First-principles data

Al(111) (clean surface), surface Al atom (bonded to H and 9 Al; 0.2 Å above the adsorbate-free surface's top heavy atom) beside the adsorbed product of the step N2H4 → NHNH2* + H* (N2H4 dissociates at a bond to H), surface coverage 0.91 nm⁻² / r²SCAN+rVV10 (remark: the product may have lower forms) / aluminum–hydrogen bond length: 1.65 Å / shortest Al–Al bond length: 2.80 Å / largest bonded Al–Al distance: 3.00 Å